First-principles data

Formula  Space group  Theory  Density of electronic states g(E) within roughly 0.2 eV on either side of the Fermi level [states/eV per atom]
trigonal Zr3TaAl2C2 (zirconium tantalum aluminum carbide)  P3m1, #156  r²SCAN  0.344